Simulation summary

transgranular (lattice) diffusion of Ca in fcc Rh
functional: RPBE
remark: the same calculation in r2SCAN missed its lab check
migration barrier of the pair of substitutional Ca and a vacancy on Rh sites: 1.67 eV